DFT results

* pyrochlore Lu2Sn2O7, substitutional Cl impurity at the O site (ClO), site 8a at 0.12 0.12 0.12, in the growth that favours it most: r2SCAN with HSE06 band edges (remark: further charges may be stable) formation energy with the Fermi level at midgap 2.36 eV
* Ca3AsCl3 in Pm-3m, S on Cl's site, in the growth that favours it most: r2SCAN+rVV10 with HSE06 band edges (remark: further charges may be stable) formation energy with the Fermi level at midgap 0.79 eV